Calculated properties

r²SCAN run on In4SbTe3 (Pm-3m) finished: ratio of the second-greatest to the greatest of the three principal plasma energies = 1, share of sunlight that a flat surface absorbs = 42 %, transmittance of daylight through a film 10 nm thick = 23 %, plasmonic quality −ε1/ε2 at 633 nm = 0.00, reflectance at 633 nm = 49 %, contrast of the reflectance between polarisations at 633 nm = 0 points
r²SCAN run on cubic Ca4 Ir1 Mg1 (F-43m) finished: ratio of the second-greatest to the greatest of the three principal plasma energies = 1, share of sunlight that a flat surface absorbs = 37 %, transmittance of daylight through a film 10 nm thick = 39 %, plasmonic quality −ε1/ε2 at 633 nm = 0.50, reflectance at 633 nm = 57 %, contrast of the reflectance between polarisations at 633 nm = 0 points